| crystal | symmetry | functional | result |
|---|---|---|---|
| PrCoSb2 | P4/nmm | DFT (r2SCAN) | nearest-neighbour bond length d(Co–Sb) 2.55 Å; minimum Sb–Sb interatomic distance 3.11 Å; nearest-neighbour bond length d(Pr–Co) 3.25 Å |
| Ta3NbFe2 | P4/mmm | DFT (r2SCAN) | nearest-neighbour bond length d(Ta–Fe) 2.68 Å; nearest-neighbour bond length d(Ta–Nb) 2.83 Å |
| Rb2USnSe4 | P2/m | r2SCAN+rVV10 | nearest-neighbour bond length d(U–Se) 2.80 Å; nearest-neighbour bond length d(Sn–Se) 3.00 Å; nearest-neighbour bond length d(Rb–Se) 3.36 Å |
| AgHgSF | Pmma | DFT (r2SCAN) | nearest-neighbour bond length d(Hg–S) 2.35 Å; nearest-neighbour bond length d(Ag–F) 2.40 Å |
| Tl2TiCl5 | Pmmm | r2SCAN+U+rVV10 | nearest-neighbour bond length d(Ti–Cl) 2.41 Å; nearest-neighbour bond length d(Tl–Cl) 3.43 Å |
| LaY5N6 | C2/m | DFT (r2SCAN) | nearest-neighbour bond length d(Y–N) 2.40 Å; nearest-neighbour bond length d(La–N) 2.55 Å |
| Ca2RhGa12 | P4/mmm | DFT (r2SCAN) | minimum Ga–Ga interatomic distance 2.44 Å; nearest-neighbour bond length d(Rh–Ga) 2.53 Å; nearest-neighbour bond length d(Ca–Ga) 3.16 Å |
| Ti3Co2Si3 | Cmcm | DFT (r2SCAN) | nearest-neighbour bond length d(Co–Si) 2.20 Å; nearest-neighbour bond length d(Ti–Si) 2.52 Å |
| Pu3As2N2 | C2/m | DFT (r2SCAN) | nearest-neighbour bond length d(Pu–N) 2.15 Å; nearest-neighbour bond length d(Pu–As) 2.86 Å |
| NaPdSnO4 | Imma | DFT (r2SCAN) | nearest-neighbour bond length d(Pd–O) 2.06 Å; nearest-neighbour bond length d(Sn–O) 2.07 Å; nearest-neighbour bond length d(Na–O) 2.19 Å |
| CsKPdTe2 | Imm2 | r2SCAN+rVV10 | nearest-neighbour bond length d(Pd–Te) 2.66 Å; nearest-neighbour bond length d(K–Te) 3.61 Å; nearest-neighbour bond length d(Cs–Te) 3.71 Å |
| Tl3InO3 | P21/m | r2SCAN+rVV10 | nearest-neighbour bond length d(In–O) 2.14 Å; nearest-neighbour bond length d(Tl–O) 2.39 Å |
| C18H30Br2N6O8 | P-1 | r2SCAN+rVV10 | nearest-neighbour bond length d(H–O) 0.98 Å; nearest-neighbour bond length d(H–N) 1.02 Å; nearest-neighbour bond length d(C–H) 1.08 Å; nearest-neighbour bond length d(C–O) 1.23 Å; nearest-neighbour bond length d(C–N) 1.35 Å; minimum C–C interatomic distance 1.37 Å |
| Ca2IrPtGe4 | Amm2 | DFT (r2SCAN) | nearest-neighbour bond length d(Ir–Ge) 2.55 Å; nearest-neighbour bond length d(Pt–Ge) 2.58 Å; nearest-neighbour bond length d(Ca–Ir) 2.97 Å; nearest-neighbour bond length d(Ca–Pt) 2.97 Å |
| CuIn8 | I4/mmm | DFT (r2SCAN) | minimum In–In interatomic distance 3.08 Å; nearest-neighbour bond length d(Cu–In) 3.14 Å |
| CsNaSb2 | Pnma | r2SCAN+rVV10 | minimum Sb–Sb interatomic distance 2.87 Å; nearest-neighbour bond length d(Na–Sb) 3.16 Å; nearest-neighbour bond length d(Cs–Sb) 3.92 Å |